* a-InGaZnO₄, O atom (neighbours Ga at 1.83 Å (which has 4 O), Zn at 1.87 Å (4 O), Zn at 2.05 Å (5 O), Zn at 2.24 Å (5 O); 3.67 Å from the defect) at an O vacancy holding one H (charge -1; as H on metal; the missing O was bonded to 2 In and 1 Zn; nearest metals In at 2.0 Å, In at 2.1 Å, Zn at 2.4 Å, Ga at 2.8 Å and Ga at 2.9 Å): LAK on r²SCAN geometries (remark: such values missed their lab check; a learned potential made the glass; metals trap two of the electrons, and in HSE06 such forms are almost never as stable as charge +1; the sign means little, as η is near 1) C_Q(¹⁷O) 1.71 MHz, asymmetry parameter of the nuclear quadrupole interaction 0.95
* InCl₂(H₂O)–SbH₂ + H₃O⁺(aq) (In–Sb acid hydrolysis, InSb cluster model), 3 more waters included explicitly, 1 mol dm⁻³ etchant, proceeds by hydrolysis: ωB97M-V/C-PCM//B3LYP-D4 (remark: this method missed its lab check; the metal has fewer neighbors than in many solids, so may react far more easily than its film; the metal may hold too few waters; ωB97M-V's barriers on metals are below measured ones) overall free-energy barrier ΔG‡ (25 °C, largest climb from the reactants or any earlier minimum) 125.2 kJ mol⁻¹, log10 k (Eyring, per bond, k in s⁻¹, 25 °C, 1 M etchant) -9.1